Ge(001)-(2×1) with no spectator adsorbates around the reaction site, reaction PH* → P* + H* (decomposition of an adsorbed fragment; the group's H moves to a surface Ge atom that is two bonds from its site) bridging the two atoms of one dimer (Ge and Ge), A = 2.56 nm² per surface cell
functional: rev-vdW-DF2//r2SCAN+rVV10
remark: not checked against measurements; other bonds change too; the surface rearranged as it relaxed
reaction energy ΔE: 0.62 eV

isolated Ti adatom on monolayer WSe2 under 1.5% biaxial tensile strain
functional: HSE06//r2SCAN+rVV10
remark: the same calculation in r2SCAN+rVV10 missed its lab check on barriers
ΔE_hop, easy direction: 0.276 eV

hydroxylated monoclinic HfO2(-111), with 2.3 terminal OH and 2.3 bridging OH per nm², reaction O-H* + GeI4 → O-GeI3* + HI (first ligand exchange), 1.31 nm² cell
functional: RPBE//r2SCAN+rVV10
remark: r2SCAN+rVV10 missed its lab check on barriers; the saddle may be that of another motion
Ea as the largest rise from a minimum to a saddle point: 0.64 eV
energy of the transition state with respect to the infinitely separated reactants: 1.09 eV
ΔE‡_rev (from an intermediate): 0.35 eV
overall barrier height including desorption, max(Ej − Ei) over all states i and later states j: 1.09 eV

amorphous Nb2O5, one Kr atom, at one cell's bottleneck, in a ring of 6 Nb and 6 O atoms, centred 1.84 Å from the nearest atom of the undisturbed glass, closest contact Kr to O 2.70 Å
functional: rev-vdW-DF2 on r2SCAN+rVV10 geometries
remark: not checked against measurements; a learned potential made the glass
permeation barrier (highest point on the lowest-barrier path through the glass, relative to the free gas): 2.53 eV
ETS − E_min for diffusion (TS: highest point of the easiest path through the glass, min: lowest-energy site): 2.13 eV

amorphous Ga-Zn oxide (Ga:Zn = 1:1), O atom (neighbours Ga at 1.84 Å (which has 4 O), Zn at 1.90 Å (4 O), Zn at 1.92 Å (5 O)), defect-free, quenched sample 4, 1 eV broadening, energy scale calibrated to ZnO's measured peak
functional: r2SCAN with half a core hole
remark: such values missed their lab check; a learned potential made the glass
X-ray absorption onset E_onset at the O K edge (0.25 Mb criterion): 532.51 eV
E_centroid (O K-edge XAS, 528–548 eV): 539.01 eV
photon energy of the 1st of 2 absorption maxima at the oxygen K edge: 536.3 eV
O K-edge NEXAFS peak energy (2nd peak out of 2): 544.9 eV

tantalum nitride (TaN) (Fm-3m), freestanding (110) thin film (t = 0.47 nm), thickness of 3 atomic planes
functional: r²SCAN
remark: this method missed its lab check on elements' work functions; magnetic here, unlike the bulk, perhaps spuriously
work function Φ: 4.34 eV

an extra Zr atom in amorphous TaC, relaxed from the largest voids, mean over sites
functional: RPBE on r2SCAN geometries
remark: the same calculation in r2SCAN missed its lab check; a learned potential made the glass; the glass settled further at some sites; single hops understate the barrier to diffusion
min Em (single hop): 2.46 eV

OH-terminated α-cristobalite SiO2(101) with 4.9 single Si-OH groups per nm², band of the O-H stretch of weakly hydrogen-bonded OH bonded to Si (the lower in wavenumber of 2 such; 4 modes per cell), in-plane cell area of 1.6 nm²
functional: HSE06-D3(BJ)
remark: not checked against measurements
absolute IR intensity A per cell (E-field perpendicular to the surface): 92 km/mol

polar orthorhombic (Pca21) Hf0.5Zr0.5O2 with La on 6.25% of the cation sites and W on 3.12% of the cation sites, stress-free, one quasi-random Zr15Hf14La2WO64 cell
functional: LDA
remark: not checked against measurements
computed bandgap energy (counting any defect levels): 2.56 eV

h-boron nitride (P6_3/mmc), H_i-O_N associate, at the measured lattice, charge +1, Cs symmetry, local vibrational mode: the only one, mainly a stretch of B-H
functional: HSE06
harmonic mode frequency ω (96-site supercell, Brillouin zone sampled at one point): 1592 cm⁻¹

amorphous indium gallium zinc oxide with an atomic ratio of In:Ga:Zn = 2:1:2, O atom (bonded to 2 In, 1 Ga and 1 Zn; 3.11 Å from the defect) at an O vacancy holding one H (charge +1; as H on metal; the missing O was bonded to 2 In and 1 Zn; nearest metals In at 2.0 Å, Zn at 2.1 Å, In at 2.1 Å, Zn at 2.9 Å and Ga at 3.6 Å)
functional: HSE06 on r2SCAN geometries
remark: such values missed their lab check; a learned potential made the glass
NQCC C_Q for ¹⁷O: 4.02 MHz

amorphous InGaZnO4 of low density (5.53 g/cm³), O atom (bonded to 2 Ga and 1 Zn; 3.62 Å from the defect) at interstitial H (charge +1; as a hydroxyl; nearest metals Ga at 2.3 Å, Zn at 2.4 Å, Zn at 2.5 Å, Zn at 2.5 Å and Ga at 2.9 Å)
functional: HSE06 on r2SCAN geometries
remark: such values missed their lab check; a learned potential made the glass
NQCC C_Q for ¹⁷O: 5.36 MHz

4H-SiC (P63mc), Ga on Si's site next to S on C's site, 4H polytype, charge +1, Cs symmetry
functional: PBEsol at r2SCAN's lattice
average distance between the defect S atom and 3 neighboring Si atoms: 2.159 Å

H-free amorphous silicon oxycarbide with 9 at.% C (Si42C10O64 model), reaction Si-O + CH3OH → Si-OCH3 + H-O of one molecule with one Si-O bond, attack at Si bearing 3 O and 1 C, leaving O attached to 2 Si with a bond angle of 125°, at one 1.68 Å bond selected for a low-energy product
functional: r2SCAN on r2SCAN+rVV10 geometries
remark: barely checked against measurements; the glass is a bond-switching model; probably about 0.2 eV too low, to judge by coupled cluster on molecules
transition-state energy relative to the gas-phase molecule and pristine glass: -0.01 eV
ΔE‡ relative to the molecule's lowest minimum beside the bond: 0.25 eV

α-PbO2-type (TiO2)_16 cell with Al occupying 2 and Mo occupying 1 of the Ti positions, most favorable arrangement found, P1 symmetry, no external stress
functional: HSE06 on r2SCAN+rVV10 geometries
remark: not checked against measurements; the α-PbO2-type cell's phonons weren't tested
computed bandgap energy: 3.57 eV

amorphous gallium zinc oxide with an atomic Ga:Zn ratio of 1:5, O atom (of those within 4 Å) whose 1s level changes most at an O vacancy holding one H (charge +1)
functional: HSE06 ΔSCF on r2SCAN geometries
remark: not checked against measurements; a learned potential made the glass; some sites include a lasting rearrangement of the glass
O 1s ΔBE spread (1σ over 22 sites): 0.55 eV

Si_C defect near the SiO2/4H-SiC(11-20) interface after nitridation of the SiO2, 6.8 Å into the 4H-SiC from interface 2, at a site bonded to 4 Si, Fermi level at the VBM of 4H-SiC, against Si and graphite
functional: HISS
remark: one site in one model; not checked against measurements
formation energy (q = +2): 3.93 eV
formation energy (q = +1): 3.92 eV
formation energy (q = 0): 4.37 eV

gaseous Hf(OMe)4(py), name: tetramethoxo(pyridine)hafnium
functional: ωB97M-V//ωB97X-D3(BJ)
energy change on structural relaxation of the cation after vertical ionization: -1.16 eV

A-lanthana, V_O-Hf_La associate, charge 0, spin 1/2, on the O site with 4 La at a mean 2.39 Å, about Cs symmetry, nucleus: Hf with 4 O at 2.04 to 2.19 Å, part of the defect, 3.49 Å from the atom with the most spin
functional: r2SCAN on HSE06 geometries
remark: this charge is never the stable one
spin-up minus spin-down electron count in the atom's Voronoi cell: 0.039 electrons

Hf0.5Zr0.5O2:Ho (12.5 cat%) in the monoclinic P21/c phase with compensating V_O on 3.12% of sites, 0 GPa, Hf14Zr14Ho4O62 quasirandom supercell, single configuration
functional: r2SCAN+rVV10
remark: not checked against measurements
K_VRH: 185 GPa
shear modulus (Voigt–Reuss–Hill average): 89 GPa

aluminum nitride (AlN), As_Al defect, q = -1, S = 1/2, no electron-phonon scattering, defect density 1e20 cm⁻³, orientational average
functional: HSE06 (partly with r2SCAN force constants) + T-matrix and Boltzmann transport
remark: the same calculation in r2SCAN missed its lab check on dopants that give free carriers; the defect's scattering is probably a little low; leaves out scattering by the defect's spin or reorientation; from a small supercell, whose images affect the defect strongly
lattice thermal conductivity at 300 K with defect scattering from force-constant changes only: 128 W/m·K

diffusion of the interstitial Cu along the Σ5 (001) twist grain boundary in rock-salt TiN
functional: PBEsol
remark: not checked against measurements
ΔE_seg (reference: same defect in bulk TiN, negative = segregation favored): -7.19 eV

H interstitial in amorphous In-Si-O (In:Si = 14:1), number of atoms: 152, sample index: 5
functional: HSE06 (relaxed in HSE06) + transition-state theory with r2SCAN prefactors
remark: a learned potential made the glass; the activation energy is too high, to judge by measurements on In-Ga-Zn oxides
log10 D (cm²/s) at 100 °C, q = +1: -19.4
log10 D (cm²/s) at 200 °C, q = +1: -15.6
log10 D (cm²/s) at 300 °C, q = +1: -13.2
log10 D (cm²/s) at 400 °C, q = +1: -11.5

the aqueous cleavage of the Si-O bond of SiF3-OSi(OH)3 (a cluster model of SiO2) by F⁻, no further explicit waters, etchant at 1 mol/L, associative path
functional: DLPNO-CCSD(T)/CBS//B3LYP-D4 plus ωB97M-V/SMD solvation
remark: this method missed its lab check; with so few waters the separated reactants lie too high, so the etchant seems too reactive
Gibbs free energy of association of the separated reactants into the reactant complex at 25 °C: -50.2 kJ mol⁻¹
Gibbs free energy of the first transition state (Si-F bond formation) relative to the separated reactants at 25 °C: -45.8 kJ mol⁻¹
G(adduct intermediate) − G(separated reactants) at 25 °C: -114.3 kJ mol⁻¹
relative Gibbs energy of the post-reaction complex (25 °C, separated reactants as zero): 22.9 kJ mol⁻¹